DFT results

## Mg3ZnO4 (P3m1), +1% uniaxial strain along [0001]
PET-MAD-S 1.6 (machine-learned potential) results
cell volume per atom: 11.9 Å3/atom

## RhAsS (P2₁3)
DFT (r2SCAN) results
cell volume per atom: 16.3 Å3/atom